C4H4N8 in P2_1/c, #14, P = 1.5 GPa; HSE06+BSE; binding energy of the lowest direct exciton 1.492 eV; energy of the lowest bright exciton 2.527 eV
LuFeSi in P-62m; PET-OMat-S (machine-learned potential); lowest optical phonon at the zone centre (negative if imaginary) 91.45 cm⁻¹